First-principles data

- InGaAl2O6 in Cm, Co_Al defect (6-fold site), substituted fraction x = 1/6: DFT-PBEsol substitution energy E_sub 6.13 eV
- ordered SnS0.5Se1.5 in P3m1, Nb_Sn defect (next to 6 Se), substituted fraction x = 1/8: DFT-PBE (remark: doubtful: it includes the strain energy of another functional's geometry) substitution energy E_sub -1.01 eV
- InGaNSb in R3m, Co substituting for Ga, 1 in 7: MACE-MPA-0 (machine-learned potential) substitution energy E_sub 0.35 eV
- La3Si2 in P4/mbm, In_Si defect, substituted fraction x = 1/12: PET-OMAD-S (machine-learned potential) substitution energy E_sub 0.62 eV
- monoclinic KO3Cl in P21/m, F_Cl defect, substituted fraction x = 1/8: SevenNet-l3i5 (machine-learned potential) substitution energy E_sub 2.81 eV
- ordered HfS0.5Se1.5 in P-3m1, P_S defect, substituted fraction x = 1/6: DFT (LDA) (remark: doubtful: it includes the strain energy of another functional's geometry) substitution energy E_sub 2.33 eV
- Al3B5N8 in Cm, S_N defect (site 4 of 6), substituted fraction x = 1/16: DFT (LDA) (remark: doubtful: it includes the strain energy of another functional's geometry) substitution energy E_sub 6.15 eV
- TiTaSi4 in F222, In substituting for Si (10-fold site), 1 in 24: PET-OMAD-S (machine-learned potential) substitution energy E_sub 1.80 eV
- MgCuO2 in P21/m, Ga_Cu defect (site 2 of 2), substituted fraction x = 1/8: rev-vdW-DF2 (remark: doubtful: it includes the strain energy of another functional's geometry) substitution energy E_sub -2.51 eV
- In2GaN3 in P3m1, Sn_In defect (site 4 of 4), substituted fraction x = 1/12: DFT (r2SCAN) (remark: doubtful: it includes the strain energy of another functional's geometry) substitution energy E_sub 0.49 eV
- BiSbS2I2 in Pmc21, Ge_Bi defect, substituted fraction x = 1/4: PBE+D3(BJ) substitution energy E_sub 1.11 eV
- Cd2ZnTe3 in P3m1, Li substituting for Zn, 1 in 4: DFT-PBE substitution energy E_sub -0.15 eV